- the reaction HCOOH* → COOH* + H* on Ru(10-15) precovered with 0.6 cymene per nm², 1.69 nm² cell, cymene: p-cymene: RPBE//rev-vdW-DF2 (remark: the search may have missed a lower arrangement of the layer) reverse activation barrier from the separately adsorbed products 0.92 eV
- H2O* → OH* + H* on Mo(321) precovered with 2.7 CH2CHCH2/nm², A = 1.11 nm²: rev-vdW-DF2 (remark: this method missed its lab check on clean surfaces' barriers) reverse activation barrier from the separately adsorbed products 1.99 eV, transition-state energy relative to that on the clean surface, both referenced to the gas phase 0.18 eV